{"formula": "CaPdNi3B", "sg": "P6/mmm, #191", "case": "C_{B} center, site fraction 1/6", "xc": "HSE06", "substitutional energy [eV]": 0.87}
{"formula": "Fe2Pd8Sb(100) slab", "sg": "C2/m, #12", "case": "13.3 Å thick layer", "xc": "PBEsol+DMFT", "maximum PM-phase persistent d-shell moment [Bohr magnetons]": 3.065, "maximum equal-time d-shell moment [Bohr magnetons]": 3.139}